DFT-r2SCAN predicts that zirconium aluminum arsenide (Zr6AlAs2) [P-62m] has a lattice constant a of 7.368 Å, a lattice constant c of 3.902 Å, a density of 6.556 g/cm³, a mean distance to the nearest neighbour of 2.809 Å and a shortest distance between two atoms of 2.701 Å.
DFT-PBEsol gives iodine on the tellurium site (site 1 of 2) in Sc4SiTe3 [I4/mmm] (1 in 15) a density of states within about 0.4 eV of the Fermi level of 0.478 states/eV per atom.
DFT-PBEsol predicts that neutral interstitial hydrogen in magnesium nickel oxide (Mg5NiO6) [C2/m] (36-atom cell) has a net spin moment of the cell of 4.999 μB and a largest spin moment on one atom of 1.520 μB.
In the lab, undoped Bi2Se3 (tetradymite, R-3m) shows a band gap of 0.27 eV (298 K). HSE06+D3(BJ) predicts that strontium on the bismuth site in rhombohedral Bi2Se3 [R-3m] (1 in 14) has a computed widest gap near the Fermi level of 1.004 eV and a computed gap between filled and empty levels of 0.000 eV.
DFT-PBEsol gives a neutral silver-on-bismuth antisite in silver bismuth zirconium sulfide (Ag3Bi3ZrS8) [R-3m] (30-atom cell) a mean outward shift of the defect site's first shell of neighbours of -0.090 Å and a largest shift of a host atom of 0.610 Å.
r2SCAN+D3(BJ) gives HfZr2SSe5 [P3m1] a lattice constant a of 3.757 Å and a lattice constant c of 18.36 Å.
PET-OMat-S (machine-learned potential) gives P substituting for S (next to 3 Pt) in Sn2Pt3S2Se8 [P3m1] (1 in 6) (remark: doubtful: it includes the strain energy of another functional's geometry) a substitution energy of 0.25 eV.
r2SCAN+D3(BJ) predicts that In6S2Se3Te [Cm] has a computed widest gap near the Fermi level of 0.930 eV and a computed gap between filled and empty levels of 0.930 eV.
WC predicts that the (0 1 0) facet of cesium sodium fluoride (CsNa2F3) [Immm] (6.9 Å film) (remark: doubtful: it includes the strain energy of another functional's geometry) has a surface energy of 0.27 J/m2.
DFT-HSE06 gives the (0 1 0) facet of AsBaF [C2/m] (6.7 Å film) an electron affinity of 1.91 eV.
HISS predicts that the (10-10) facet of sodium yttrium thallium chloride (NaYTl2Cl6) [R-3] (8.7 Å film) has an ionization energy of 7.42 eV.
DFT-HSE06 predicts that tin on the indium site in As2In4PSb [I-42m] (1 in 16) (remark: doubtful: it includes the strain energy of another functional's geometry) has a substitution energy of 1.20 eV.
evGW0@r2SCAN predicts that sulfur on the selenium site (3-fold site) in cesium barium cadmium selenide (Cs2BaCd2Se4) [C2/m] (1 in 12) has a computed widest gap near the Fermi level of 2.868 eV and a computed gap between filled and empty levels of 2.868 eV.
DFT-PBEsol gives the (1 1 0) facet of intermetallic GaSn2Bi [I-42d] (6.8 Å film) a density of states within about 0.2 eV of the Fermi level of 0.246 states/eV per atom.
TM gives the (1 1 0) facet of beryllium zinc telluride (BeZnTe2) [I-42d] (4.1 Å film) an ionization energy of 5.63 eV.
DFT-HSE06 gives sulfur on the oxygen site (site 2 of 2) in lanthanum bismuth oxide (La3BiO6) [R-3] (1 in 24) (remark: doubtful: two programs disagree under PBEsol) a substitution energy of 1.74 eV.
PET-OMAD-S (machine-learned potential) gives intermetallic IrZnGa [P-62m] a formation energy of -0.31 eV/atom.
HISS predicts that the (100) surface of MgCd2S2Se [Imm2] (10.4 Å film) has an ionization energy of 6.98 eV.
rev-vdW-DF2 gives Ni10SSe3Si2 [Amm2] a computed band gap of 0.00 eV.
rVV10 gives a nanosheet of OPoTh [P4/nmm] (2 layers) a hole mass (harmonic mean over directions) of 0.235 m_e.
rev-vdW-DF2 predicts that indium gallium oxide (InGaO3) [Cmc21] has a median energy of the optical transitions of 7.720 eV.
rMS-RPBEl gives intermetallic MgLa14Bi [P4/mmm] a density of states within about 0.4 eV of the Fermi level of 1.384 states/eV per atom.
optB88-vdW gives lanthanum on the calcium site in calcium ruthenium oxide (CaRuO4) [I41/amd] (1 in 6) (remark: doubtful) a net spin moment of the cell of 0.008 μB and a largest spin moment on one atom of 0.951 μB.
DFT-PBEsol predicts that a (11-20) film of GdCuO2 (about 7 Å thick (on the ordered crystal's own axes)) has an electron affinity of 2.19 eV.
DFT-HSE06 gives Pb3SSe2 [C2/c] a lattice constant a of 7.475 Å, a lattice constant b of 12.96 Å and a lattice constant c of 7.476 Å.
DFT-r2SCAN predicts that the (10-10) facet of palladium rhodium selenide (PdRhSe3) [R-3] (3.7 Å film) has an ionization energy of 5.16 eV.
HISS gives iodine on the sulfur site in SSe4TeZr3 [P3m1] (1 in 4) a density of states within about 0.4 eV of the Fermi level of 0.200 states/eV per atom.
DFT-HSE06 predicts that the (10-10) facet of manganese aluminum oxide (Mn2AlO6) [P-31m] (12.2 Å film) (remark: doubtful) has an electron affinity of 6.61 eV.
DFT-HSE06 predicts that intermetallic BaAgPdZn2 [F222] (remark: doubtful: a label or description may not fit the structure that was computed) has an energy of mixing from BaAg2Zn2 and BaPd2Zn2 in the I4/mmm structure of 19.75 meV/atom.
SOGGA gives YPdAs [P4/nmm] a density of states within about 0.4 eV of the Fermi level of 0.183 states/eV per atom.
DFT-r2SCAN gives Ga2SiTe [I-42d] a formation energy of -0.20 eV/atom.
r2SCAN+rVV10 predicts that iron on the platinum site in intermetallic PtAu2 [I4/mmm] (1 in 9) has a spin polarisation near the Fermi level of -16.51 % and a largest spin moment on one atom of 3.573 μB.